PET-MAD-S 1.6+D3(BJ) (machine-learned potential) run on BiSbSeTe2 (R3m) (remark: without LO-TO splitting) finished: highest Γ-point phonon frequency = 176 cm-1
DFT-PBE run on hafnium titanium nitride HfTiN2 (Pmmn) (remark: without LO-TO splitting) finished: highest Γ-point phonon frequency = 557 cm-1
DFT-PBE run on MgCd2ZnTe4 (Cm) (remark: without LO-TO splitting) finished: highest Γ-point phonon frequency = 243 cm-1
Stillinger-Weber (force field) run on Cd2HgZn2S5 (R3m) (remark: without LO-TO splitting) finished: highest Γ-point phonon frequency = 447 cm-1
SevenNet-0 (machine-learned potential) run on rhodium iridium oxide RhIrO4 (Cmmm) (remark: without LO-TO splitting) finished: highest Γ-point phonon frequency = 675 cm-1
DFT-PBEsol run on magnesium cadmium zinc sulfide MgCdZn2S4 (P3m1) (remark: without LO-TO splitting) finished: highest Γ-point phonon frequency = 381 cm-1
PET-OMAD-S (machine-learned potential) run on Pt2GeSi (Pmma) (remark: without LO-TO splitting) finished: highest Γ-point phonon frequency = 340 cm-1
DFT-PBEsol run on intermetallic ScTaGaAl (Pmm2) (remark: without LO-TO splitting) finished: highest Γ-point phonon frequency = 316 cm-1
MACE-MPA-0 (machine-learned potential) run on scandium vanadium aluminum arsenide ScVAlAs (Pmn2_1) (remark: without LO-TO splitting) finished: highest Γ-point phonon frequency = 321 cm-1
DFT-PBE run on intermetallic RuRhCo2 (P4/mmm) (remark: without LO-TO splitting) finished: highest Γ-point phonon frequency = 250 cm-1
SevenNet-0 (machine-learned potential) run on magnesium cadmium zinc oxide MgCdZnO3 (P3m1) (remark: without LO-TO splitting) finished: highest Γ-point phonon frequency = 507 cm-1
DFT-PBEsol run on Ge2BiSbTe5 (Cm) (remark: without LO-TO splitting) finished: highest Γ-point phonon frequency = 161 cm-1
DFT-PBE run on indium gallium phosphide In3Ga2P5 (I-4m2) (remark: without LO-TO splitting) finished: highest Γ-point phonon frequency = 343 cm-1
PET-MAD-S 1.6 (machine-learned potential) run on tantalum vanadium silicide Ta2VSi6 (C222) (remark: without LO-TO splitting) finished: highest Γ-point phonon frequency = 424 cm-1
PET-MAD-S 1.6 (machine-learned potential) run on intermetallic V2Al5 (P4/mbm) (remark: without LO-TO splitting) finished: highest Γ-point phonon frequency = 385 cm-1
DFT-PBEsol run on Ga5P2As3 (Imm2) (remark: without LO-TO splitting) finished: highest Γ-point phonon frequency = 363 cm-1
MACE-MPA-0 (machine-learned potential) run on intermetallic Ru2CoCuAl2 (Cmmm) (remark: without LO-TO splitting) finished: highest Γ-point phonon frequency = 329 cm-1
DFT-PBE run on Pb7S6Se (C2/m) (remark: without LO-TO splitting) finished: highest Γ-point phonon frequency = 217 cm-1
PET-MAD-S 1.6 (machine-learned potential) run on InGaAlAs3 (Imm2) (remark: without LO-TO splitting) finished: highest Γ-point phonon frequency = 364 cm-1
MACE-MPA-0 (machine-learned potential) run on GaBP2 (P3m1) (remark: without LO-TO splitting) finished: highest Γ-point phonon frequency = 517 cm-1
SevenNet-0 (machine-learned potential) run on Fe3Co2Pt (P4/mmm) (remark: without LO-TO splitting) finished: highest Γ-point phonon frequency = 270 cm-1
PET-OMat-S (machine-learned potential) run on intermetallic Ga4AlBi5 (Imm2) (remark: without LO-TO splitting) finished: highest Γ-point phonon frequency = 266 cm-1
PET-OMAD-S (machine-learned potential) run on VWSi4 (C2/m) (remark: without LO-TO splitting) finished: highest Γ-point phonon frequency = 424 cm-1
DFT (LDA) run on Zn2CdSSe2 (Cm) (remark: without LO-TO splitting) finished: highest Γ-point phonon frequency = 316 cm-1
DFT-PBEsol run on protactinium antimonide PaSb2 (P4/nmm) (remark: without LO-TO splitting) finished: highest Γ-point phonon frequency = 165 cm-1
PET-OMAD-S+D3(BJ) (machine-learned potential) run on Al5P4As (R3m) (remark: without LO-TO splitting) finished: highest Γ-point phonon frequency = 473 cm-1
MACE-MPA-0 (machine-learned potential) run on intermetallic CoCu3 (R-3m) (remark: without LO-TO splitting) finished: highest Γ-point phonon frequency = 238 cm-1
PET-MAD-S 1.6 (machine-learned potential) run on In3GaTe2Se2 (C2) (remark: without LO-TO splitting) finished: highest Γ-point phonon frequency = 237 cm-1
PET-OMat-S (machine-learned potential) run on CrSn2 (P6222) (remark: without LO-TO splitting) finished: highest Γ-point phonon frequency = 194 cm-1
PET-OMat-S (machine-learned potential) run on hafnium cobalt nickel silicide HfCoNiSi2 (I-4m2) (remark: without LO-TO splitting) finished: highest Γ-point phonon frequency = 508 cm-1
SevenNet-l3i5 (machine-learned potential) run on Al2CO (R3m) (remark: without LO-TO splitting) finished: highest Γ-point phonon frequency = 772 cm-1
MACE-MPA-0+D3(BJ) (machine-learned potential) run on SnGeSb4Te8 (Cm) (remark: without LO-TO splitting) finished: highest Γ-point phonon frequency = 170 cm-1